DFT results

When FeAu2Cu [P4/mmm, #123] is calculated with PET-OMat-S (machine-learned potential) (remark: without LO-TO splitting), the highest zone-center phonon is 204 cm-1.

We ran DFT (PBEsol) on IrCuAl2 [P-6m2, #187] (cell parameters taken from NiCuAl2) (remark: without LO-TO splitting) and found that its highest zone-center phonon is 397 cm-1.

We ran DFT (LDA) on BaCd2O3 [Immm, #71] (remark: without LO-TO splitting) and found that its highest zone-center phonon is 419 cm-1.

We ran DFT (PBEsol) on NbVAl6 [P4/mmm, #123] (remark: without LO-TO splitting) and found that its highest zone-center phonon is 375 cm-1.

We ran SevenNet-l3i5 (machine-learned potential) on KInO2 [R-3m] (remark: without LO-TO splitting) and found that its highest zone-center phonon is 449 cm-1.

We ran SevenNet-l3i5 (machine-learned potential) on Mg2Co3Ga [R-3m, #166] (+2% (0001) biaxial strain, out-of-plane dimension fixed) (remark: without LO-TO splitting) and found that its highest zone-center phonon is 301 cm-1.

We ran MACE-MPA-0 (machine-learned potential) on Ni2CuAl [P4/mmm, #123] (remark: without LO-TO splitting) and found that its highest zone-center phonon is 299 cm-1.

We ran PET-OMat-S+D3(BJ) (machine-learned potential) on WRe2S2Se4 [Cm] (remark: without LO-TO splitting) and found that its highest zone-center phonon is 406 cm-1.

When ZrTi2Pd [P4/mmm, #123] is calculated with PET-OMAD-S (machine-learned potential) (remark: without LO-TO splitting), the highest zone-center phonon is 234 cm-1.

We ran DFT (PBEsol) on BaFCl [P4/nmm] (on the lattice of EuFCl) (remark: without LO-TO splitting) and found that its highest zone-center phonon is 355 cm-1.

We ran DFT (PBEsol) on Li2AgBiCl6 [R3] (remark: without LO-TO splitting) and found that its highest zone-center phonon is 265 cm-1.

We ran DFT (PBEsol) on ordered Cs0.5Rb0.5HS [Pm, #6] (+1.5% (100) biaxial strain, out-of-plane dimension fixed) (remark: doubtful: the differences between the cells may be largely numerical noise or rounding; without LO-TO splitting) and found that its highest zone-center phonon is 2569 cm-1.

When ordered In0.25Ga0.25Sc0.5N [R3m, #160] is calculated with DFT (r2SCAN) (remark: without LO-TO splitting), the highest zone-center phonon is 694 cm-1.

When Ca2MgNBi [P4/mmm, #123] is calculated with WC (remark: without LO-TO splitting), the highest zone-center phonon is 410 cm-1.

When HgZn2S2Se [Imm2, #44] is calculated with DFT (r2SCAN) (remark: without LO-TO splitting), the highest zone-center phonon is 304 cm-1.

We ran DFT (LDA) on MgGa2Se4 [R-3m, #166] (remark: without LO-TO splitting) and found that its highest zone-center phonon is 322 cm-1.

When CaAg2SnSe4 [I-4, #82] is calculated with DFT (PBEsol) (remark: without LO-TO splitting), the highest zone-center phonon is 222 cm-1.

We ran PET-MAD-S 1.6 (machine-learned potential) on ordered Ga0.2In0.8P0.4As0.6 [I-4m2, #119] (remark: without LO-TO splitting) and found that its highest zone-center phonon is 329 cm-1.

When Ca2YS3 [P-3m1] (-3% uniaxial strain along [0001]) is calculated with DFT (r2SCAN) (remark: without LO-TO splitting), the highest zone-center phonon is 312 cm-1.

We ran DFT (PBEsol) on GeSi2 [I-4m2, #119] (remark: without LO-TO splitting) and found that its highest zone-center phonon is 478 cm-1.

We ran DFT (r2SCAN) on YOs2Al2B [P4/mmm] (remark: without LO-TO splitting) and found that its highest zone-center phonon is 653 cm-1.

We ran DFT (PBEsol) on rhombohedral LaGaO3 (biaxial ε∥ = +3.6%, (0001) plane) (remark: without LO-TO splitting) and found that its highest zone-center phonon is 627 cm-1.

When BaB2GeO6 [R-3] (-1.5% uniaxial strain along [0001]) is calculated with r²SCAN+D3(BJ) (remark: without LO-TO splitting), the highest zone-center phonon is 1247 cm-1.

We ran DFT (PBEsol) on BaZnAsH [P3m1, #156] (remark: without LO-TO splitting) and found that its highest zone-center phonon is 1158 cm-1.